Calculated properties

Compound; Space group; Case; Method; Remark; Result
TiVCrMn (110); F-43m; d_slab = 6.2 Å; DFT (r2SCAN); doubtful; magnetization M 0.63 Bohr magnetons per atom
Mg5P8; C2/m; neutral Mg-on-P antisite (site 1 of 3), P-rich environment, 26 atoms per supercell; DFT (LDA); doubtful: it includes the strain energy of another functional's geometry; E_f 3.51 eV
CuS2 (10-10); R-3m; d_slab = 8.4 Å; r²SCAN+D3(BJ)-ATM; doubtful: the cells may differ in a second way, such as a distortion that only some of them made, so their differences needn't come from the stated change; density of states within about 0.2 eV of the Fermi energy 0.349 states/eV per atom
ZrSn3S5Te3; P3m1; Br replacing S (site 1 of 5), substituted fraction x = 1/15; rVV10; -; substitutional energy -0.44 eV